Calculated properties

DFT-HSE06 predicts that LuBi3O6 (space group P21/c) has a theoretical VBM–CBM gap of 3.4 eV.